Calculated properties

rhombohedral perovskite KNbO3 was studied in RPBE, where its calculated lowest direct bandgap equals 3.406 eV. Within PBEsol, barium zirconium titanium oxide (Ba3ZrTi2O9) (P4/mmm) ((001) in-plane biaxial strain of +0.5%) is found to have a calculated lowest direct bandgap of 1.935 eV. Within HSE06+D3(BJ), InCu7O4 (C2/m) (-3% biaxial strain in the (001) plane, other dimensions held) is found to have a calculated lowest direct bandgap of 1.024 eV. Na4AgF3Br2 (Immm) (+2% uniaxial strain along [010]) was studied in PBEsol, where its calculated lowest direct bandgap equals 1.550 eV.